{"compound": "interstitial oxygen at the (310)[001] Σ5 symmetric tilt grain boundary of fluorite NiSi2", "system": "energetically preferred interstitial position, 0.92 nm² of boundary area per solute atom", "method": "DFT-r2SCAN", "remark": "not checked against measurements", "ΔE for moving the solute from an interstitial site in bulk NiSi2 to the segregation site (negative = downhill) [eV]": -1.72}